formula	case	functional	remark	EA [eV]
ordered PbS0.5Se0.5	nanosheet, +0.8% biaxial strain in its plane	PBEsol	doubtful	3.1